Au$_{2}$Al$_{2}$C$_{3}$ (R3m, No. 160) | WC | theoretical band gap E$_{g}$: 0.0 eV
NaBeAs (P6$_{3}$/mmc, No. 194), -1% (10$\bar{1}$0) biaxial strain | DFT (LDA) | theoretical band gap E$_{g}$: 1.1 eV